Simulation summary

## Cu2AuF8 (C2/m)
r2SCAN+rVV10 results
convex hull distance ΔE<sub>hull</sub>: 157 meV atom⁻¹
cohesive energy E<sub>c</sub>: 3.15 eV atom⁻¹
ρ: 5.51 g/cm³
energy of formation including the spin-orbit interaction: -1.415 eV atom⁻¹